Computed values

α-cristobalite SiO2(101) with a single-silanol density of 4.9 nm⁻², reaction O-SiH3* + HCOOH → O-SiH2(O2CH)* + H2 (co-reactant's ligand exchange; following O-H* + SiH3(NiPr2) → O-SiH3* + HNiPr2; the grafted Si is bonded to one O of the surface), 1.63 nm² cell | HSE06-D3(BJ)//r²SCAN+rVV10 with a ωB97M-V cluster correction (remark: r2SCAN+rVV10 missed its lab check on barriers) | ΔE‡ relative to the adsorbed reactants: 1.47 eV | energy of the activated complex with the isolated reactants taken as zero: 0.72 eV | reverse activation energy relative to the adsorbed products: 1.63 eV